{"formula": "vanadium sesquioxide", "sg": "C2/c, #15", "case": "start: r²SCAN+U", "xc": "DFT (r²SCAN+U)", "band gap of the r2SCAN+U run from which G0W0 starts [eV]": 0.66}